r2SCAN+D3(BJ)-ATM gives the (001) surface of IrAg2Zn8 (Immm) (17.0 Å film) a density of states within about 0.2 eV of the Fermi energy of 0.304 states/eV per atom.
HSE06 predicts that the (110) Rh8Pt surface (I4/mmm) (11.4 Å film) has a density of states within about 0.2 eV of the Fermi energy of 0.939 states/eV per atom.
PBEsol predicts that the (101) NaPoSe2 surface (I41/amd) (10.7 Å film) has a density of states within about 0.2 eV of the Fermi energy of 0.173 states/eV per atom.
PBEsol predicts that PtPd5GeSi2 (Amm2) has a density of states within about 0.2 eV of the Fermi energy of 0.202 states/eV per atom, a G_Hill of 52.18 GPa, a modulus of elasticity (Hill average) of 143.8 GPa, a Hill-averaged Poisson ratio of 0.378, a longitudinal sound velocity v_l (polycrystalline) of 4.914 km/s and an aggregate shear-wave velocity V_S of 2.176 km/s.
LDA predicts that the (11-20) surface of Ti4AlC2S (P-6m2) (6.2 Å film) has a density of states within about 0.2 eV of the Fermi energy of 0.602 states/eV per atom.
PBEsol predicts that MgPt2Al (P4/mmm) has a density of states within about 0.2 eV of the Fermi energy of 0.257 states/eV per atom, a Fermi velocity averaged over the Fermi surface of 7.547 10⁵ m/s, a G_Hill of 68.12 GPa, a modulus of elasticity (Hill average) of 178.7 GPa, a single-crystal elastic constant C11 of 248.6 GPa and a single-crystal elastic constant C12 of 96.07 GPa.
HSE06 gives the (110) Ta5W4Cu surface (P4/mmm) (9.1 Å film) a density of states within about 0.2 eV of the Fermi energy of 0.624 states/eV per atom.
GAM gives the (100) InAu3Sn surface (Pmmn) (11.1 Å film) (remark: doubtful) a density of states within about 0.2 eV of the Fermi energy of 0.464 states/eV per atom.
HSE06 predicts that the (100) CoPdSi surface (P4/nmm) (3.5 Å film) has a density of states within about 0.2 eV of the Fermi energy of 0.399 states/eV per atom, a spin polarisation near the Fermi level of -14.97 % and a largest on-site spin moment of 1.876 μB.
PBEsol predicts that the (110) Sc3Co2Pd surface (P4/mmm) (4.4 Å film) has a density of states within about 0.2 eV of the Fermi energy of 0.921 states/eV per atom and a largest on-site spin moment of 0.000 μB.
HSE06 predicts that the (100) surface of NbMo (P4/nmm) (4.5 Å film) has a density of states within about 0.2 eV of the Fermi energy of 0.849 states/eV per atom.
optB88-vdW predicts that the (110) surface of Ir3Rh5 (P4/mmm) (5.7 Å film) has a density of states within about 0.2 eV of the Fermi energy of 1.420 states/eV per atom.